First-principles data

With vdW-DF2, we obtain for Rb2CsNbO4 in Ama2 (remark: doubtful: it includes the strain energy of another functional's geometry) a formation energy from the elements of -2.5 eV atom⁻¹.
With DFT-PBEsol, we obtain for NNbTi in P4/nmm (fixed ZrNbN cell) a C33 of 280.5 GPa, a C44 of 68.13 GPa, a Poisson's ratio from the Hill-averaged bulk and shear moduli of 0.287, a longitudinal wave velocity of the polycrystalline aggregate of 5.821 km/s, an isotropic aggregate V_S of 3.182 km/s and a Debye temperature (elastic) of 437.1 K.
With DFT-HSE06, we obtain for ScPbIO6 in P312 a formation energy from the elements of -1.5 eV atom⁻¹.
With optPBE-vdW, we obtain for GdMn2Si2 in I4/mmm (-0.8% (001) biaxial strain) a theoretical band gap E_g of 0.0 eV.
Calculations on HfO5Y2 in Cmcm (-1.2% (001) biaxial strain) with DFT-r2SCAN yield an electron effective mass m* of 0.52 m0.
Calculations on ordered Hf1.5Ti0.5Cu3 in Amm2 (fixed Hf3TiPt6 cell) with DFT (LDA) yield a near-Fermi-level density of states (DOS, window half-width ≈ 0.2 eV) of 0.929 states/eV per atom, a spin polarization around the Fermi energy of 0.30 % and a largest local magnetic moment (spin contribution) of 0.217 μ_B.
With DFT-r2SCAN, we obtain for bismuth dioxide (BiO2) in C2/c (+2% (001) biaxial strain) an E_strain of 5.421 meV per atom and an average in-plane stress (tensile positive) of 3.208 GPa.
With PET-MAD-S 1.6 (machine-learned potential), we obtain for Ag4Al3Ca2Mg in P-4m2 a volume of 21 Å3/atom.
Calculations on Ge6TaV2 in C222 with MACE-MPA-0 (machine-learned potential) yield a volume of 15 Å3/atom.
With MS2, we obtain for AgAu3In5 in I-4m2 a formation energy from the elements of -0.2 eV atom⁻¹.
With PET-MAD-S 1.6 (machine-learned potential), we obtain for HgZn7S7Se in P3m1 a bulk modulus K of 70 GPa.
Calculations on CdHgSe5Zn3 in R3m with DFT-PBEsol yield a volume of 25 Å3/atom.
Calculations on C2I6Sc6Si in C2/m with rev-vdW-DF2 yield a formation energy from the elements of -1.2 eV atom⁻¹.
Calculations on Cd2Se3Sn2Te in C2/m with PET-MAD-S 1.6+D3(BJ) (machine-learned potential) yield a lowest optical phonon frequency at Γ (imaginary shown as negative) of 29.66 cm-1.
With PET-MAD-S 1.6 (machine-learned potential), we obtain for Au3Nb2 in I4/mmm a G_H of 57.07 GPa, an isotropic Young's modulus in the Voigt–Reuss–Hill (VRH) scheme of 152.2 GPa, a C11 of 243.9 GPa, a C12 of 116.0 GPa, a C13 of 109.0 GPa and a C33 of 220.3 GPa.
With rev-vdW-DF2, we obtain for WVRe2Te8 in Imm2 (remark: doubtful: the average over energy may be far from the value at the Fermi level itself, and can even change the other way) a near-Fermi-level density of states (DOS, window half-width ≈ 0.4 eV) of 0.632 states/eV per atom.